Simulation summary

With GGA-PBE, we obtain for CsOSY (#25) a theoretical density of 3.665 g cm⁻³, a mean nearest-neighbour distance of 2.502 Å, a lattice parameter along the a axis of 3.795 Å, a b-axis length of 4.428 Å, a lattice parameter c of 7.274 Å and an average distance from the Y site to its 2 nearest neighbors of 2.173 Å.
Calculations on LuO8Si2Ta (#82) with GGA-PBE yield a lattice parameter along the a axis of 4.743 Å, a lattice parameter c of 10.60 Å, a theoretical density of 7.519 g cm⁻³ and a mean nearest-neighbour distance of 1.745 Å.